First-principles data

crystal	case	method	remark	lowest-formation-energy charge state with the Fermi level at the valence band edge of amorphous ZrO2 [e]	q(E_F = E_CBM), a-ZrO2 [e]
V_O near the a-ZrO2/a-Al2O3 interface	within a-Al2O3, 1.9 Å beyond interface 1, first shell of 3 Al	r2SCAN meta-GGA	one site in one model; shallow levels aren't counted; includes a wider rearrangement of the stack; a lower structure may be missing	2	0.00